First-principles data

When MnTiO4 in I-4m2 is calculated with r2SCAN+U, the enthalpy of formation is -2.51 eV/atom.